Simulation summary

When a (001)-oriented surface of cesium pentaborate (space group P2_1/c) (top layer a half layer of O, then 2 O, a half layer of B, B, a half layer of B, a half layer of O and O) is calculated with r2SCAN, the height of occupied surface states above the valence-band maximum (VBM) is 0.68 eV and the isotropic surface stress f (tensile positive) is 0.1 N/m.
We ran r2SCAN on a (21-34)-oriented surface of Y3AlO6 (space group R-3) (top layer Y2O3, then YO3) and found that its height of occupied surface states above the valence-band maximum (VBM) is 0.76 eV, its empty surface state depth below E_C is 1.45 eV and its isotropic surface stress f (tensile positive) is 0.2 N/m.
When a (121)-oriented surface of orthorhombic yttrium indium oxide (top layer O, then 2 O) is calculated with r2SCAN, the height of occupied surface states above the valence-band maximum (VBM) is 0.43 eV, the empty surface state depth below E_C is 0.37 eV and the isotropic surface stress f (tensile positive) is 1.4 N/m.
We ran r2SCAN on the (100) surface of calcium ferrite-type CaAl2O4 (space group Pnma) (ending in Ca over O) and found that its height of occupied surface states above the valence-band maximum (VBM) is 0.43 eV, its empty surface state depth below E_C is 1.99 eV and its isotropic surface stress f (tensile positive) is 0.3 N/m.
When the (211) surface of La2Zr2O7 (space group Fd-3m) (ending in half a plane of LaZr over 2 O) is calculated with r2SCAN, the height of occupied surface states above the valence-band maximum (VBM) is 0.78 eV, the empty surface state depth below E_C is 1.39 eV and the isotropic surface stress f (tensile positive) is 0.3 N/m.
We ran r2SCAN on the (001) surface of Ca3VN3 (space group Cmcm) (ending in Ca3VN3 over Ca3VN3) and found that its height of occupied surface states above the valence-band maximum (VBM) is 0.39 eV and its isotropic surface stress f (tensile positive) is 1.5 N/m.
We ran r2SCAN on a (010)-oriented surface of Ba2NbWN5 (space group Cmc2_1) (top layer a half layer of N, then N and W) and found that its height of occupied surface states above the valence-band maximum (VBM) is 0.17 eV, its empty surface state depth below E_C is 0.16 eV and its isotropic surface stress f (tensile positive) is 0.4 N/m.
We ran r2SCAN on the (011) surface of CaSnO3 (space group Cmcm) (ending in O over O and O) and found that its height of occupied surface states above the valence-band maximum (VBM) is 1.36 eV, its empty surface state depth below E_C is 0.75 eV and its isotropic surface stress f (tensile positive) is 0.8 N/m.
We ran r2SCAN+rVV10 on the (010) surface of C8H40N4O16P4 (space group P21/c) (ending in H over H, CH (out of CH3), O (out of PO), H (out of H2N), O, HN (out of H2N), P (out of PO), 2 H (out of CH3), CHO and O) and found that its height of occupied surface states above the valence-band maximum (VBM) is 0.16 eV and its isotropic surface stress f (tensile positive) is 0.1 N/m.
When the (210) surface of rock-salt CsF (space group Fm-3m) (ending in CsF over CsF) is calculated with r2SCAN, the height of occupied surface states above the valence-band maximum (VBM) is 0.15 eV and the isotropic surface stress f (tensile positive) is 0.2 N/m.
When a (11-20)-oriented surface of Mg2Sn3O8 (space group P6_3mc) (top layer O, then a half layer of Sn2O2 and Mg2SnO4) is calculated with r2SCAN, the height of occupied surface states above the valence-band maximum (VBM) is 0.16 eV, the empty surface state depth below E_C is 0.38 eV and the isotropic surface stress f (tensile positive) is 0.2 N/m.
When a (100)-oriented surface of SrCrF6 (space group C2/m) (top layer F, then 2 F) is calculated with r2SCAN+U, the height of occupied surface states above the valence-band maximum (VBM) is 0.38 eV, the empty surface state depth below E_C is 0.24 eV and the isotropic surface stress f (tensile positive) is 0.9 N/m.
When a (010)-oriented surface of SrSiN2 (space group P2_1/c) (top layer Sr, then N) is calculated with r2SCAN, the height of occupied surface states above the valence-band maximum (VBM) is 0.13 eV, the empty surface state depth below E_C is 0.70 eV and the isotropic surface stress f (tensile positive) is 0.4 N/m.
When a (100)-oriented surface of wurtzite-derived magnesium germanium nitride (top layer N, then MgGeN) is calculated with r2SCAN, the height of occupied surface states above the valence-band maximum (VBM) is 0.85 eV, the empty surface state depth below E_C is 0.68 eV and the isotropic surface stress f (tensile positive) is -0.8 N/m.
We ran r2SCAN on a (101)-oriented surface of double perovskite Sr2ZnMoO6 (space group I4/m) (top layer a half layer of Zn, then O) and found that its height of occupied surface states above the valence-band maximum (VBM) is 0.15 eV and its isotropic surface stress f (tensile positive) is -1.2 N/m.
When the (10-11) surface of CuHPO4 (space group R-3) (ending in CuHO2 over O and O) is calculated with r2SCAN, the height of occupied surface states above the valence-band maximum (VBM) is 0.32 eV, the empty surface state depth below E_C is 0.65 eV and the isotropic surface stress f (tensile positive) is 0.4 N/m.
When a (10-11)-oriented surface of Cs3(B12H12)Br (space group R-3m) (top layer a half layer of Cs2Br, then H) is calculated with r2SCAN, the height of occupied surface states above the valence-band maximum (VBM) is 0.26 eV, the empty surface state depth below E_C is 0.49 eV and the isotropic surface stress f (tensile positive) is -0.1 N/m.
When a (110)-oriented surface of BYNO (space group Fm-3m) (top layer 2 O, then Ba2YNbO2) is calculated with r2SCAN, the height of occupied surface states above the valence-band maximum (VBM) is 0.40 eV, the empty surface state depth below E_C is 0.18 eV and the isotropic surface stress f (tensile positive) is -0.1 N/m.
When a (10-12)-oriented surface of scandium oxysulfide (space group P6_3/mmc) (top layer Sc, then O) is calculated with r2SCAN, the height of occupied surface states above the valence-band maximum (VBM) is 0.70 eV, the empty surface state depth below E_C is 1.13 eV and the isotropic surface stress f (tensile positive) is -0.2 N/m.
When a (10-10)-oriented surface of BaZnMo2O8 (space group P-3m1) (top layer O (out of MoO2), then MoO (out of MoO2) and 2 O) is calculated with r2SCAN, the height of occupied surface states above the valence-band maximum (VBM) is 0.55 eV, the empty surface state depth below E_C is 0.16 eV and the isotropic surface stress f (tensile positive) is 0.1 N/m.
When the (100) surface of Ba2La(CO3)3F (space group P21/m) (ending in 2 O over O) is calculated with r2SCAN, the height of occupied surface states above the valence-band maximum (VBM) is 0.16 eV and the isotropic surface stress f (tensile positive) is 1.0 N/m.
When a (01-12)-oriented surface of AlCrF6 (space group R-3) (top layer F, then 2 F) is calculated with r2SCAN+U, the height of occupied surface states above the valence-band maximum (VBM) is 1.06 eV and the isotropic surface stress f (tensile positive) is 0.3 N/m.
We ran r2SCAN on the (110) surface of ZnAl4O7 (space group C2/c) (ending in O over Al) and found that its height of occupied surface states above the valence-band maximum (VBM) is 0.62 eV, its empty surface state depth below E_C is 0.55 eV and its isotropic surface stress f (tensile positive) is -1.2 N/m.
When a (010)-oriented surface of CrVO4-type indium vanadate (top layer a half layer of In, then 2 O) is calculated with r2SCAN, the height of occupied surface states above the valence-band maximum (VBM) is 0.50 eV and the isotropic surface stress f (tensile positive) is -2.1 N/m.